First-principles data

With HSE06 ΔSCF on r2SCAN+rVV10 geometries, we obtain for an Al atom (bonded to 3 Cl, and to 2 F of the surface) of intact adsorbed AlCl3 on AlN(0001) surface with three F atoms per four surface Al atoms (coverage 1.00 per nm²) (remark: its lab check passed, but had no case like this; the slab has an unscreened polarization field; partly dissociated, with a bond stretched by over 18%; the slab's own field lowers the top's lines by roughly 0.55 eV against the substrate's; its calibration, in a metal, may not carry over; at best metastable, as a reacted form is lower; a bond of the surface opens) a core-level Al 2p3/2 binding energy (from the vacuum level of the adsorbate-free surface, calibrated to one measured line) of 82.49 eV.
With RPBE ΔSCF on r2SCAN+rVV10 geometries, we obtain for a surface Al atom (bonded to 9 Al, and to Si of the adsorbate; 0.2 Å above the adsorbate-free surface's top heavy atom) beside reacted SiHCl3 (split into Cl2HSi (on Al) and Cl (on Al)) on pristine aluminum (111) substrate (coverage 0.91 per nm²) (remark: its lab check passed, but had no case like this; other products may be lower) a core-level Al 2p3/2 binding energy (from the Fermi level, calibrated to one measured line) of 72.59 eV and a core-level Al 2p3/2 binding-energy shift (relative to the substrate's own line) of -0.05 eV.
With PBEsol ΔSCF on r2SCAN+rVV10 geometries, we obtain for a surface Al atom (bonded to 6 O, and to Al of the adsorbate; 3.1 Å below the adsorbate-free surface's top heavy atom) beside the adsorbed product of the step O-H* + (O)2AlEt* → (O)3Al* + C2H6 (earlier: AlEt3 monomer binds at O-H and loses Et as C2H6, then the grafted group loses Et as C2H6 to another O-H) on hydroxylated α-Al2O3(0001) (15.3 bridging OH/nm²) (coverage 0.73 per nm²) (remark: its lab check passed, but had no case like this; its calibration, in a metal, may not carry over; the product may have lower forms) a core-level Al 2p3/2 binding energy (from the vacuum level of the adsorbate-free surface, calibrated to one measured line) of 77.38 eV.